Q: What does LAK on r2SCAN geometries give for a Zn atom (neighbours O at 1.91, 1.95 and 2.13 Å; H at 1.68 Å; nearest metal Zn at 2.85 Å; 1.68 Å from the defect) at an O vacancy holding one H (charge 0; as H on metal; the missing O was bonded to 1 In and 2 Zn; nearest metals Zn at 1.6 Å, Zn at 2.0 Å, In at 2.1 Å, Zn at 3.8 Å and In at 4.0 Å) in low-density amorphous InGaZnO4 (5.24 g/cm³) (remark: not checked against measurements; a learned potential made the glass; it may ionize in a larger cell; the isotropic part lacks core polarization; this form is never the stable one in HSE06)?
A: The A_iso(⁶⁷Zn) is 84.3 MHz, the principal ⁶⁷Zn hyperfine coupling constant of smallest magnitude is 80.0 MHz, the ⁶⁷Zn HFC tensor principal value of intermediate magnitude is 80.9 MHz and the zinc-67 principal hyperfine parameter A of largest magnitude is 92.1 MHz.

Q: What does DFT (r2SCAN) give for a Zn atom (neighbours O at 1.92, 1.98, 2.02 and 2.06 Å; nearest metal Zn at 2.70 Å; 7.05 Å from the defect) at an O vacancy holding one H (charge 0; as H on metal; the missing O was bonded to 2 Ga and 1 Zn; nearest metals Ga at 1.9 Å, Ga at 2.1 Å, Zn at 2.5 Å, Zn at 2.8 Å and Zn at 2.8 Å) in non-crystalline Ga-Zn oxide of metal composition Ga:Zn = 1:5 (remark: not checked against measurements; a learned potential made the glass; it may ionize in a larger cell; the isotropic part lacks core polarization; this form is never the stable one in HSE06)?
A: The A_iso(⁶⁷Zn) is 11.2 MHz, the principal ⁶⁷Zn hyperfine coupling constant of smallest magnitude is 11.0 MHz, the ⁶⁷Zn HFC tensor principal value of intermediate magnitude is 11.1 MHz and the zinc-67 principal hyperfine parameter A of largest magnitude is 11.5 MHz.